First-principles data

Formula	Symmetry	System	Functional	Result
trigonal PdTe$_4$Zr	P$\bar{3}$m1	neutral interstitial Te, 24-atom simulation cell	rev-vdW-DF2	density of states within about 0.4 eV of the Fermi level 0.519 states/eV per atom
orthorhombic Mg$_2$Sc$_2$Ti	Fmmm	-	mBEEF	density of states within about 0.4 eV of the Fermi level 0.831 states/eV per atom
Co4PtNi3	Pmma	-	r2SCAN meta-GGA	density of states within about 0.4 eV of the Fermi level 0.812 states/eV per atom; spin polarisation near the Fermi level -67.65 %; largest spin moment on one atom 2.059 μB
monoclinic Cu$_2$GeTe$_3$ (copper germanium telluride)	Cc	Ga on the Ge site, 1-in-6 replacement	DFT (PBEsol)	density of states within about 0.4 eV of the Fermi level 0.257 states/eV per atom
monoclinic AuCaZn$_3$	C2/c	Cd on the Au site, 1-in-6 replacement	vdW-DF2	density of states within about 0.4 eV of the Fermi level 0.456 states/eV per atom
Ni23AsSi8	P4/mmm	-	r2SCAN meta-GGA	density of states within about 0.4 eV of the Fermi level 0.569 states/eV per atom
monoclinic Al$_4$NiY	P2$_1$/m	neutral Y vacancy defect, 24-atom simulation cell	optB88-vdW	density of states within about 0.4 eV of the Fermi level 0.343 states/eV per atom
Sc3ZrSn2N2	P3m1	Mo substituting for Zr, 1 in 4	r2SCAN+SOC	density of states within about 0.4 eV of the Fermi level 0.382 states/eV per atom
tetragonal Mn$_3$Pd$_4$Zn	I4/mmm	neutral Pd vacancy defect, 32-atom simulation cell	N12	density of states within about 0.4 eV of the Fermi level 0.508 states/eV per atom; spin polarisation near the Fermi level 1.63 %; net spin moment of the cell 0.110 μB; largest spin moment on one atom 3.811 μB
monoclinic Co$_6$Cu$_5$Ni	Pm	Fe on the Co site (site 3 of 6), 1-in-12 replacement	DFT (PBEsol)	density of states within about 0.4 eV of the Fermi level 1.002 states/eV per atom; spin polarisation near the Fermi level -62.88 %; net spin moment of the cell 21.36 μB; largest spin moment on one atom 2.548 μB
NbSiSe	P4/nmm	neutral Se vacancy, 48-atom cell	DFT-LDA	density of states within about 0.4 eV of the Fermi level 0.457 states/eV per atom
tetragonal FeNiPt$_2$	P4/mmm	Cd on the Ni site, with 12.5% cadmium	BLYP	density of states within about 0.4 eV of the Fermi level 0.940 states/eV per atom; spin polarisation near the Fermi level -58.39 %; net spin moment of the cell 36.68 μB; largest spin moment on one atom 3.207 μB
orthorhombic Ge$_2$Nb$_5$Sn	Fmmm	-	optB88-vdW	density of states within about 0.4 eV of the Fermi level 0.473 states/eV per atom
Ta3V2CN4	P-6m2	-	r2SCAN+D3(BJ)	density of states within about 0.4 eV of the Fermi level 0.386 states/eV per atom
orthorhombic AgMg$_2$Y	Cmcm	neutral B interstitial, 32-atom simulation cell	r2SCAN meta-GGA	density of states within about 0.4 eV of the Fermi level 0.563 states/eV per atom
h-RuScSi	-	Sn on the Si site (9-fold site), 1-in-9 replacement	DFT (PBEsol)	density of states within about 0.4 eV of the Fermi level 0.334 states/eV per atom
β-tungsten diphosphide	-	Te on the P site (4-fold site), 1-in-24 replacement	OFR2	density of states within about 0.4 eV of the Fermi level 0.195 states/eV per atom
rhombohedral Ni$_3$Sn$_2$Zr$_2$	R3m	neutral Sn vacancy defect (7-fold site), 28-atom simulation cell	HSE06 hybrid DFT	density of states within about 0.4 eV of the Fermi level 0.292 states/eV per atom
tetragonal GeLa$_8$Se$_7$	I4/mmm	-	r2SCAN meta-GGA	density of states within about 0.4 eV of the Fermi level 0.531 states/eV per atom
Ba3Ga2	P4/mbm	neutral Kr interstitial, 30-atom cell	r2SCAN meta-GGA	density of states within about 0.4 eV of the Fermi level 1.018 states/eV per atom
triclinic Ag$_4$Au$_7$Pd	P$\bar{1}$	neutral Au vacancy defect (site 3 of 4), 24-atom simulation cell	DFT (PBEsol)	density of states within about 0.4 eV of the Fermi level 0.297 states/eV per atom
triclinic Ga$_3$Sr$_3$Zn$_8$	P$\bar{1}$	neutral Zn vacancy defect (9-fold site), 28-atom simulation cell	r2SCAN meta-GGA	density of states within about 0.4 eV of the Fermi level 0.385 states/eV per atom
tetragonal HfMgZnZr	P4mm	Ta on the Hf site, 1-in-8 replacement	DFT (PBEsol)	density of states within about 0.4 eV of the Fermi level 0.726 states/eV per atom
monoclinic C$_2$Ge$_3$Si$_7$	Cm	S on the C site (next to 2 Ge and 2 Si), 1-in-6 replacement	DFT (PBEsol)	density of states within about 0.4 eV of the Fermi level 0.123 states/eV per atom